According to LDA, ordered MgSiP0.5As1.5 (C2) has a harmonic mean of the directional hole effective masses of 0.250 mₑ.

According to MGGAC, ordered RbMgP0.5Sb0.5 (P4mm) has a harmonic mean of the directional hole effective masses of 0.654 mₑ.

At the HSE06 level, MgRuIrAl (F-43m) (remark: without LO-TO splitting) shows a highest-frequency Γ mode without LO–TO splitting of 359 cm-1.

At the PET-OMAD-S+D3(BJ) (machine-learned potential) level, Hg3SeTe2 (Imm2) shows a formation energy from the elements of -0.07 eV/atom.

According to SCAN, Y3Ni2Au (P4/mmm) (on the lattice of Y3Ni2Cu) has a computed band gap of 0.00 eV.

According to PET-MAD-S 1.6 (machine-learned potential), InY2Ag (P4/mmm) has a formation energy from the elements of -0.49 eV/atom.

At the HSE06 level, 9R-BaRuO3 (R-3m) (remark: doubtful: the average over energy may be far from the value at the Fermi level itself, and can even change the other way) shows a density of states N(E) averaged over approximately E_F ± 0.4 eV of 0.355 states/eV per atom.

At the r2SCAN+rVV10 level, In2Ga2Te5Se (Cm) shows a computed band gap of 0.68 eV.